DFT results

| compound | symmetry | system | functional | result |
|---|---|---|---|---|
| Rh4Ni5(100) surface | I4/mmm | film 11.6 angstroms in thickness | r2SCAN meta-GGA | density of states N(E) averaged over approximately EF ± 0.2 eV 1.054 states/eV per atom; spin polarisation in the vicinity of the Fermi level -45.06 %; max. atomic spin moment ms 1.204 μ_B |
| Rh4SiP | R-3m | Sb_P, 1 out of 4 | r2SCAN meta-GGA | a 3.970 Å; c 19.34 Å; mean distance between the dopant and its 8 nearest neighbours 2.542 Å; change in cell volume per atom 3.625 % |